Calculated properties

* InGaZnO₄ (amorphous, quench rate = 3 K/ps), O atom (bonded to 1 In, 1 Ga and 2 Zn; 3.81 Å from the defect) at interstitial H (charge -1; as H on metal; nearest metals Zn at 1.8 Å, In at 2.0 Å, In at 2.4 Å, Ga at 2.7 Å and Ga at 2.7 Å): HSE06 on r2SCAN geometries (remark: such values missed their lab check; a learned potential made the glass; usually not the lowest form at this charge) quadrupole coupling C_Q of ¹⁷O -2.89 MHz